{"compound": "SrLa2Si2S2", "space_group": "R-3m", "system": "spin-orbit: if heavy", "method": "r²SCAN", "ρ_el-ph (T = 300 K, lowest-resistivity direction) [μΩ-cm]": 23.05, "resistivity anisotropy ρ_max/ρ_min": 63.34, "phonon contribution to the resistivity at 77 K from Ziman's formula with the r2SCAN functional and any spin-orbit coupling (SOC) correction [μΩ-cm]": 3.93, "relative increase in electron-phonon resistivity with temperature at 300 K in r²SCAN (spin-orbit correction included, if any) [% per K]": 0.397, "Drude relaxation time at 300 K (r2SCAN, with any spin-orbit correction) [fs]": 9.9, "ħω_p (r2SCAN, incl. any SOC correction) [eV]": 3.79}